First-principles data

Within r2SCAN on HSE06 geometries, the Ca_Al-Hf_Al associate in AlN (aluminum nitride) (charge +1, spin 1/2, about C1 symmetry, nucleus: Ca with 5 N at 2.16 to 2.76 Å, part of the defect, 2.19 Å from the atom with the most spin) (remark: the isotropic part lacks core polarization) is found to have a ⁴³Ca Fermi contact coupling of -9.89 MHz and an anisotropic ⁴³Ca hyperfine constant b (A∥ = a + 2b) of -9.18 MHz.
Within PBEsol on HSE06 geometries, the Ca_Ga-Zr_Ga associate in monoclinic gallium oxide (charge +1, spin 1/2, on the Ga site with 6 O at a mean 2.00 Å and the Ga site with 6 O at a mean 2.00 Å, about C1 symmetry, nucleus: Ca with 6 O at 2.15 to 2.31 Å, part of the defect, 2.29 Å from the atom with the most spin) (remark: the isotropic part lacks core polarization) is found to have a ⁴³Ca Fermi contact coupling of 2.17 MHz and an anisotropic ⁴³Ca hyperfine constant b (A∥ = a + 2b) of -0.15 MHz.